With r²SCAN, we obtain for Ru2CoY3 [P4/mmm] a net moment of 0.0 μB/atom. With r²SCAN+U, we obtain for PuInNa2I6 [R3] a net moment of 0.5 μB/atom.